Simulation summary

r²SCAN gives an O vacancy in amorphous In2O3 (in cells of 150 atoms) (remark: a learned potential made the glass; not checked against measurements) a site-to-site spread (SD) of the lowest single-jump vacancy barrier, q = +2 of 0.30 eV.